First-principles data

amorphous InGaZnO4 with a low mass density of 5.24 g cm⁻³, O atom (bonded to 2 In, 1 Ga and 1 Zn at 1.85 to 2.25 Å), defect-free, quenched sample 7 by LAK on r2SCAN geometries (remark: such values missed their lab check; a learned potential made the glass) => quadrupole coupling C_Q of ¹⁷O -1.83 MHz
a-InGaO (In:Ga = 1:5), O atom (bonded to 2 In and 1 Ga at 1.85 to 2.24 Å), defect-free, quenched sample 2 by r2SCAN with semicore states (remark: such values missed their lab check; a learned potential made the glass) => quadrupole coupling C_Q of ¹⁷O 4.77 MHz
a-InGaZnO (In:Ga:Zn = 5:1:6), O atom (bonded to 1 In and 3 Zn; 3.46 Å from the defect) at an O vacancy holding two H (charge 0; as two H on metals; the missing O was bonded to 2 In and 1 Ga; nearest metals Ga at 1.8 Å, In at 2.1 Å, Zn at 3.0 Å, In at 3.2 Å and Zn at 3.4 Å) by LAK on r2SCAN geometries (remark: such values missed their lab check; a learned potential made the glass; includes a lasting rearrangement of the glass) => quadrupole coupling C_Q of ¹⁷O 1.78 MHz
a-InGaZnO (In:Ga:Zn = 1:3:2), O atom (bonded to 2 Ga and 1 Zn; 3.06 Å from the defect) at an O vacancy (charge 0; the missing O was bonded to 3 Ga; nearest metals Ga at 1.4 Å, Ga at 1.7 Å, Ga at 1.9 Å, Zn at 3.5 Å and Zn at 3.5 Å) by LAK on r2SCAN geometries (remark: such values missed their lab check; a learned potential made the glass) => quadrupole coupling C_Q of ¹⁷O 6.06 MHz
a-InGaZnO (In:Ga:Zn = 2:2:1), O atom (bonded to 3 In at 2.04 to 2.07 Å), defect-free, quenched sample 2 by r²SCAN (remark: such values missed their lab check; a learned potential made the glass) => quadrupole coupling C_Q of ¹⁷O 3.97 MHz, field-gradient asymmetry η 0.53
a-InZnO (In:Zn = 1:3), O atom (bonded to 4 Zn; 3.55 Å from the defect) at an O vacancy holding one H (charge +1; as H on metal; the missing O was bonded to 1 In and 3 Zn; nearest metals Zn at 1.9 Å, Zn at 2.0 Å, In at 2.3 Å, Zn at 2.4 Å and Zn at 3.1 Å) by HSE06 on r2SCAN geometries (remark: such values missed their lab check; a learned potential made the glass) => quadrupole coupling C_Q of ¹⁷O 0.95 MHz
amorphous In-Ga-Zn oxide (In:Ga:Zn = 10:1:1), O atom (bonded to 3 In and 1 Ga; 3.37 Å from the defect) at an O vacancy holding one H (charge -1; as H on metal; the missing O was bonded to 3 In and 1 Zn; nearest metals In at 1.7 Å, In at 2.0 Å, In at 2.3 Å, In at 3.5 Å and In at 3.9 Å) by r²SCAN (remark: such values missed their lab check; a learned potential made the glass; it may ionize in a larger cell; metals trap two of the electrons, and in HSE06 such forms are almost never as stable as charge +1) => quadrupole coupling C_Q of ¹⁷O 3.79 MHz, field-gradient asymmetry η 0.26
a-GaZnO (Ga:Zn = 1:5), O atom (bonded to 4 Zn at 1.92 to 2.15 Å), defect-free, quenched sample 1 by r²SCAN (remark: such values missed their lab check; a learned potential made the glass) => quadrupole coupling C_Q of ¹⁷O 2.85 MHz, field-gradient asymmetry η 0.58
a-InZnO (In:Zn = 1:2), O atom (bonded to 4 Zn at 1.91 to 2.13 Å), defect-free, quenched sample 2 by LAK on r2SCAN geometries (remark: such values missed their lab check; a learned potential made the glass) => quadrupole coupling C_Q of ¹⁷O 3.20 MHz
a-InGaO (In:Ga = 1:1), O atom (bonded to 2 In and 1 Ga at 1.84 to 2.18 Å) (the lower in coupling of 2 such), defect-free, quenched sample 3 by r²SCAN (remark: such values missed their lab check; a learned potential made the glass) => quadrupole coupling C_Q of ¹⁷O 4.60 MHz, field-gradient asymmetry η 0.55
amorphous In-Ga-Zn oxide (In:Ga:Zn = 3:1:1), O atom (bonded to 1 In, 1 Ga and 1 Zn; 3.86 Å from the defect) at interstitial H (charge -1; as a hydroxyl; nearest metals Ga at 2.4 Å, Zn at 2.7 Å, Ga at 2.8 Å, Zn at 2.8 Å and Zn at 3.0 Å) by HSE06 on r2SCAN geometries (remark: such values missed their lab check; a learned potential made the glass; it may ionize in a larger cell; metals trap two of the electrons, and in HSE06 such forms are almost never as stable as charge +1; includes a lasting rearrangement of the glass) => quadrupole coupling C_Q of ¹⁷O 4.00 MHz
a-GaZnO (Ga:Zn = 5:1), O atom (bonded to 3 Ga; 3.92 Å from the defect) at interstitial H (charge -1; as a hydroxyl; nearest metals Ga at 2.6 Å, Zn at 2.7 Å, Ga at 3.1 Å, Ga at 3.2 Å and Ga at 3.3 Å) by r²SCAN (remark: such values missed their lab check; a learned potential made the glass; metals trap two of the electrons, and in HSE06 such forms are almost never as stable as charge +1; includes a lasting rearrangement of the glass) => quadrupole coupling C_Q of ¹⁷O 3.81 MHz, field-gradient asymmetry η 0.56
a-InGaO (In:Ga = 2:1), O atom (bonded to 4 In; 3.34 Å from the defect) at an O vacancy holding one H (charge +1; as H on metal; the missing O was bonded to 2 In and 1 Ga; nearest metals In at 1.9 Å, In at 2.1 Å, Ga at 2.6 Å, Ga at 3.1 Å and Ga at 3.3 Å) by r²SCAN (remark: such values missed their lab check; a learned potential made the glass) => quadrupole coupling C_Q of ¹⁷O -2.16 MHz, field-gradient asymmetry η 0.18
a-InZnO (In:Zn = 5:1), O atom (bonded to 3 In and 1 Zn; 2.68 Å from the defect) at an O vacancy holding two H (charge 0; as two H on metals; the missing O was bonded to 4 In and 1 Zn; nearest metals Zn at 1.7 Å, In at 2.4 Å, In at 2.6 Å, In at 2.7 Å and In at 2.7 Å) by r²SCAN (remark: such values missed their lab check; a learned potential made the glass) => quadrupole coupling C_Q of ¹⁷O 1.79 MHz, field-gradient asymmetry η 0.37
amorphous In-Ga-Zn oxide (In:Ga:Zn = 1:4:1), O atom (bonded to 4 Ga; 2.84 Å from the defect) at interstitial H (charge -1; as a hydroxyl; nearest metals Ga at 2.6 Å, In at 2.7 Å, In at 2.8 Å, In at 2.9 Å and Zn at 2.9 Å) by LAK on r2SCAN geometries (remark: such values missed their lab check; a learned potential made the glass; metals trap two of the electrons, and in HSE06 such forms are almost never as stable as charge +1; includes a lasting rearrangement of the glass) => quadrupole coupling C_Q of ¹⁷O 4.06 MHz
amorphous In-Ga oxide (In:Ga = 1:2), O atom (bonded to 1 In and 2 Ga; 3.18 Å from the defect) at an O vacancy (charge +2; the missing O was bonded to 2 In and 1 Ga; nearest metals Ga at 2.1 Å, In at 2.4 Å, In at 2.7 Å, Ga at 3.0 Å and Ga at 3.4 Å) by HSE06 on r2SCAN geometries (remark: such values missed their lab check; a learned potential made the glass) => quadrupole coupling C_Q of ¹⁷O 4.63 MHz
amorphous In-Ga-Zn oxide (In:Ga:Zn = 1:2:1), O atom (bonded to 3 In and 1 Zn; 3.80 Å from the defect) at an O vacancy (charge +2; the missing O was bonded to 1 In, 1 Ga and 1 Zn; nearest metals Zn at 2.1 Å, Ga at 2.7 Å, In at 2.9 Å, Zn at 3.4 Å and Ga at 3.5 Å) by LAK on r2SCAN geometries (remark: such values missed their lab check; a learned potential made the glass; includes a lasting rearrangement of the glass) => quadrupole coupling C_Q of ¹⁷O -2.63 MHz
a-InGaZnO (In:Ga:Zn = 1:1:4), O atom (bonded to 1 In and 3 Zn at 1.92 to 2.19 Å), defect-free, quenched sample 4 by r²SCAN (remark: such values missed their lab check; a learned potential made the glass) => quadrupole coupling C_Q of ¹⁷O -2.31 MHz, field-gradient asymmetry η 0.45
a-InGaZnO (In:Ga:Zn = 2:1:1), O atom (bonded to 2 In and 2 Zn; 3.23 Å from the defect) at an O vacancy holding two H (charge 0; as two H on metals; the missing O was bonded to 2 In and 2 Zn; nearest metals Zn at 2.0 Å, In at 2.1 Å, In at 2.2 Å, Zn at 2.5 Å and Zn at 3.4 Å) by HSE06 on r2SCAN geometries (remark: such values missed their lab check; a learned potential made the glass) => quadrupole coupling C_Q of ¹⁷O -4.09 MHz
amorphous In-Zn oxide (In:Zn = 1:1), O atom (bonded to 2 In and 2 Zn at 2.02 to 2.34 Å), defect-free, quenched sample 3 by HSE06 on r2SCAN geometries (remark: such values missed their lab check; a learned potential made the glass) => quadrupole coupling C_Q of ¹⁷O -2.79 MHz
a-InGaZnO (In:Ga:Zn = 5:1:3), O atom (bonded to 2 In and 1 Ga; 2.47 Å from the defect) at an O vacancy (charge +2; the missing O was bonded to 4 In; nearest metals In at 2.1 Å, In at 2.4 Å, In at 2.5 Å, In at 2.6 Å and Zn at 3.7 Å) by r²SCAN (remark: such values missed their lab check; a learned potential made the glass) => quadrupole coupling C_Q of ¹⁷O 6.59 MHz, field-gradient asymmetry η 0.38
a-InGaZnO (In:Ga:Zn = 3:1:2), O atom (bonded to 3 In; 2.80 Å from the defect) at an O vacancy (charge 0; the missing O was bonded to 1 In, 1 Ga and 2 Zn; nearest metals Ga at 1.8 Å, Zn at 1.9 Å, Zn at 2.4 Å, In at 2.5 Å and In at 3.4 Å) by LAK on r2SCAN geometries (remark: such values missed their lab check; a learned potential made the glass) => quadrupole coupling C_Q of ¹⁷O -4.63 MHz
a-Ga2O3, O atom (bonded to 3 Ga at 1.80 to 2.14 Å) (the higher in coupling of 2 such), defect-free, quenched sample 4 by r2SCAN with semicore states (remark: such values missed their lab check; a learned potential made the glass) => quadrupole coupling C_Q of ¹⁷O 5.43 MHz
a-GaZnO (Ga:Zn = 1:1), O atom (bonded to 1 Ga and 3 Zn; 3.50 Å from the defect) at an O vacancy (charge 0; the missing O was bonded to 2 Ga and 2 Zn; nearest metals Zn at 1.7 Å, Ga at 1.8 Å, Ga at 1.8 Å, Zn at 2.6 Å and Zn at 3.1 Å) by HSE06 on r2SCAN geometries (remark: such values missed their lab check; a learned potential made the glass) => quadrupole coupling C_Q of ¹⁷O 2.17 MHz
amorphous In-Ga-Zn oxide (In:Ga:Zn = 2:3:1), O atom (bonded to 2 In and 2 Ga; 3.03 Å from the defect) at interstitial H (charge +1; as a hydroxyl; nearest metals In at 2.7 Å, In at 2.8 Å, In at 2.9 Å, In at 2.9 Å and In at 3.0 Å) by LAK on r2SCAN geometries (remark: such values missed their lab check; a learned potential made the glass) => quadrupole coupling C_Q of ¹⁷O 3.99 MHz
a-In2O3, O atom (bonded to 4 In; 3.44 Å from the defect) at an O vacancy (charge +2; the missing O was bonded to 3 In; nearest metals In at 2.2 Å, In at 2.6 Å, In at 2.7 Å, In at 3.4 Å and In at 3.7 Å) by HSE06 on r2SCAN geometries (remark: such values missed their lab check; a learned potential made the glass; includes a lasting rearrangement of the glass) => quadrupole coupling C_Q of ¹⁷O -3.04 MHz
amorphous In-Ga-Zn oxide (In:Ga:Zn = 4:1:1), O atom (bonded to 2 In and 1 Ga; 2.87 Å from the defect) at interstitial H (charge -1; as a hydroxyl; nearest metals In at 2.6 Å, In at 2.6 Å, Zn at 2.7 Å, In at 2.8 Å and In at 2.8 Å) by HSE06 on r2SCAN geometries (remark: such values missed their lab check; a learned potential made the glass; metals trap two of the electrons, and in HSE06 such forms are almost never as stable as charge +1) => quadrupole coupling C_Q of ¹⁷O 5.33 MHz